At the DFT (PBE) level, the (010) surface of WTiO4 (Cmmm) (6.9 Å film) shows an average nearest-neighbor distance of 1.938 Å, a slab thickness between the outermost nuclei of 6.553 Å and a shortest interatomic distance d_min of 1.872 Å.
According to DFT (PBE), the (10-10) surface of nickeline (NiAs) (6.3 Å film) has an average nearest-neighbor distance of 2.385 Å, a slab thickness between the outermost nuclei of 5.037 Å and a shortest interatomic distance d_min of 2.366 Å.
At the DFT (r2SCAN) level, NbYBa2O6(1 1 0) (No. 225) (12.0 Å film) shows an average nearest-neighbor distance of 2.156 Å, a slab thickness between the outermost nuclei of 11.35 Å and a shortest interatomic distance d_min of 1.833 Å.
At the DFT (PBE) level, Al3Ir(11-20) (No. 194) (10.7 Å film) shows an average nearest-neighbor distance of 2.508 Å, a slab thickness between the outermost nuclei of 8.894 Å and a shortest interatomic distance d_min of 2.394 Å.
At the DFT (PBE) level, Al2InP3(1 0 0) (No. 36) (17.9 Å film) shows an average nearest-neighbor distance of 2.394 Å, a slab thickness between the outermost nuclei of 16.51 Å and a shortest interatomic distance d_min of 2.310 Å.
At the DFT (PBE) level, B2Te5(1 0 0) (No. 87) (4.0 Å film) shows an average nearest-neighbor distance of 2.386 Å, a slab thickness between the outermost nuclei of 2.381 Å and a shortest interatomic distance d_min of 2.264 Å.
At the DFT (PBEsol) level, the (010) surface of B3AlP2As2 (Cm) (5.1 Å film) shows an average nearest-neighbor distance of 2.018 Å, a slab thickness between the outermost nuclei of 4.246 Å and a shortest interatomic distance d_min of 1.869 Å.
At the rev-vdW-DF2 level, a sheet of Cr2F3Cl3 (R3) (1 layer) shows an average nearest-neighbor distance of 2.102 Å, a vertical height h between the lowest and highest atoms of 2.359 Å and a lattice parameter a of 5.603 Å.
According to DFT (PBEsol), NiMo3(1 1 1) (No. 221) (6.6 Å film) has an average nearest-neighbor distance of 2.638 Å, a slab thickness between the outermost nuclei of 4.287 Å and a shortest interatomic distance d_min of 2.627 Å.
According to DFT (PBEsol), the (010) surface of CuGaSSe (Cc) (3.8 Å film) has an average nearest-neighbor distance of 2.255 Å, a slab thickness between the outermost nuclei of 2.551 Å and a shortest interatomic distance d_min of 2.195 Å.
At the DFT (r2SCAN) level, Ga2InP3(10-10) (No. 186) (6.8 Å film) shows an average nearest-neighbor distance of 2.354 Å, a slab thickness between the outermost nuclei of 5.292 Å and a shortest interatomic distance d_min of 2.255 Å.
According to PBE+D3(BJ), a nanosheet of SnZrS2Se2 (No. 6) (1 layer) has an average nearest-neighbor distance of 2.595 Å, a vertical height h between the lowest and highest atoms of 3.231 Å, a lattice parameter a of 3.695 Å and a b lattice parameter of 6.544 Å.
At the DFT (PBE) level, the (110) surface of rock-salt LiCl (Fm-3m) (3.6 Å film) shows an average nearest-neighbor distance of 2.294 Å, a slab thickness between the outermost nuclei of 1.949 Å and a shortest interatomic distance d_min of 2.294 Å.
At the DFT (PBE) level, the (001) surface of NiSb2 (Pnnm) (9.7 Å film) shows an average nearest-neighbor distance of 2.491 Å, a slab thickness between the outermost nuclei of 7.652 Å and a shortest interatomic distance d_min of 2.447 Å.
According to DFT (r2SCAN), tetragonal GaAgS2(1 1 0) (6.1 Å film) has an average nearest-neighbor distance of 2.283 Å, a slab thickness between the outermost nuclei of 4.862 Å and a shortest interatomic distance d_min of 2.160 Å.
At the DFT (PBE) level, a (110)-oriented film of PdMg (about 9 Å thick, with In for the outermost Mg) shows an average nearest-neighbor distance of 2.731 Å, a vertical height h between the lowest and highest atoms of 7.161 Å and a distance from a substituted site to the nearest host atom in the film of 2.769 Å.